Im-3m Na(110) on P63/mmc Ti2InN(0001); r2SCAN+rVV10; work of separation: 1.45 J/m^2; shortest distance across the interface: 2.99 Å; contact potential difference Φ(Na) − Φ(Ti$_2$InN): -2.00 eV
W$_4$Ti (C2/m, No. 12), (201) slab; DFT (r2SCAN); electron work function: 3.98 eV
BiFeO$_3$(11-20) covered by trigonal Si$_3$N$_4$(10-10); r2SCAN+rVV10; work of separation: 3.28 J/m^2; shortest distance across the interface: 1.65 Å; interface dipole barrier: 1.01 eV
Ni(001) on Hf-ended SrHfO3(101) (orthorhombic perovskite structure); r2SCAN+rVV10 (remark: this method failed a lab check: a work of adhesion's change between two substrates); work of separation: 2.12 J/m^2; work of adhesion W$_{ad}$ (at most 2γ_metal): 2.12 J/m^2; equilibrium wetting angle θ$_{eq}$: 106 deg
Ca$_2$GeO$_4$(010)/CaF$_2$(110) stack; r2SCAN+rVV10 with HSE06 band edges; valence band offset ΔE$_v$ (positive if lower in CaF$_2$): 2.62 eV; conduction band offset ΔE$_c$ (positive if lower in CaF$_2$): -1.42 eV
I41/amd Sn(110) on P6/mmm YSi2(10-11), fit 4; r2SCAN+rVV10; work of separation: 1.09 J/m^2; shortest distance across the interface: 2.64 Å; contact potential difference Φ(Sn) − Φ(YSi$_2$): 0.407 eV
NiGeTeO$_6$ (P4$_2$nm, No. 102); r2SCAN+U; formation enthalpy: -1.46 eV per atom
AgIn$_5$Se$_8$(001) covered by YPt$_3$(100); r2SCAN+rVV10; shortest distance across the interface: 2.41 Å; interface dipole barrier: -1.50 eV
Fm-3m CaO(100) on F-43m GaN(110); r2SCAN+rVV10; work of separation: 0.877 J/m^2; shortest distance across the interface: 1.96 Å; interface dipole barrier: -1.97 eV
Fm-3m Au(100) on F-43m BP(100); r2SCAN+rVV10; shortest distance across the interface: 2.20 Å; interface dipole barrier: -0.159 eV
Sc$_2$TeO$_6$ (P321, No. 150); DFT (r2SCAN); r2SCAN high-frequency relative permittivity: 4.06
film of Pd$_2$Si(11-21) on ZnTe(110); r2SCAN+rVV10 with HSE06 band edges (remark: this method failed a lab check: a barrier's change between two metals on one substrate); Schottky barrier to the conduction band: 1.23 eV; Schottky barrier to the valence band: 0.802 eV
Dy$_2$O$_3$(110) covered by CoSi$_2$(110); r2SCAN+rVV10; shortest distance across the interface: 1.75 Å; interface dipole barrier: 3.07 eV
Ru(0001) in contact with CaZrO$_3$(001); r2SCAN+rVV10 (remark: this method failed a lab check: a work of adhesion's change between two substrates); work of separation: 1.63 J/m^2; work of adhesion W$_{ad}$ (at most 2γ_metal): 1.63 J/m^2; equilibrium wetting angle θ$_{eq}$: 120 deg
RbTmO$_2$(10-14) covered by AlP(110), lattice match 2; r2SCAN+rVV10; work of separation: 0.945 J/m^2; shortest distance across the interface: 1.78 Å; interface dipole barrier: 3.16 eV
InSe(0001) [P6$_3$/mmc]/AgGaSe$_2$(110) stack; r2SCAN+rVV10 with HSE06 band edges; valence band offset ΔE$_v$ (positive if lower in AgGaSe$_2$): 0.322 eV; conduction band offset ΔE$_c$ (positive if lower in AgGaSe$_2$): 0.0553 eV